DFT results

rhombohedral Al7P5Sb2 (space group R3m, No. 160) was studied in GGA-PBEsol, where its shear modulus (Hill average) equals 36.87 GPa, its Young's modulus (Hill average) equals 94.62 GPa, its elastic constant C11 equals 125.3 GPa, its elastic constant C12 equals 47.91 GPa, its elastic constant C13 equals 40.65 GPa and its elastic constant C33 equals 145.5 GPa. monoclinic Ge4S2SeTe (space group Cm, No. 8) was studied in r²SCAN (remark: doubtful: it relaxed to a cell whose proportions differ from the given one's by over 8%), where its shear modulus (Hill average) equals 18.99 GPa, its Young's modulus (Hill average) equals 47.01 GPa, its Poisson's ratio (Hill average) equals 0.237, its longitudinal speed of sound in a polycrystal equals 3.362 km/s and its transverse speed of sound in a polycrystal equals 1.973 km/s. Within PET-OMat-S (machine-learned potential), SrLaAgSeTe2 (space group Cmcm) is found to have a shear modulus (Hill average) of 19.11 GPa, a Young's modulus (Hill average) of 49.07 GPa, a Poisson's ratio (Hill average) of 0.284, a longitudinal speed of sound in a polycrystal of 3.261 km/s, a transverse speed of sound in a polycrystal of 1.792 km/s and an elastic Debye temperature of 189.1 K. Within PET-OMAD-S (machine-learned potential), AlIn2N3 (space group Imm2) is found to have a shear modulus (Hill average) of 66.14 GPa, a Young's modulus (Hill average) of 173.2 GPa, a Poisson's ratio (Hill average) of 0.310, a Vickers hardness (empirical estimate) of 9.986 GPa, a longitudinal speed of sound in a polycrystal of 6.291 km/s and a transverse speed of sound in a polycrystal of 3.303 km/s.